Within DFT-r2SCAN, Cs$_{2}$Ga$_{2}$O(BO$_{3}$)$_{2}$ [P2$_{1}$/c, no. 14] is found to have a Bader partial charge averaged over Cs sites of 0.88 e, a Bader partial charge averaged over Ga sites of 1.97 e, a Bader partial charge averaged over B sites of 2.41 e and a Bader partial charge averaged over O sites of -1.51 e.